Calculated properties

Q: What does r²SCAN give for monoclinic Ca$_3$AgSi$_3$ (20$\bar{1}$) in C2/m (remark: on (20−1), N next to Ca, H to Ca and Si)?
A: The r²SCAN barrier height ΔE‡ for dissociating adsorbed NH$_3$ is 1.00 eV, the dissociative adsorption barrier of gas-phase NH$_3$ (r2SCAN) is 0.15 eV, the adsorption energy ΔE$_{ads}$ of NH$_3$ dissociated into neighboring fragments, calculated with r2SCAN is -0.48 eV and the TS energy for NH$_3$ bond scission calculated with the r2SCAN meta-GGA is 0.15 eV.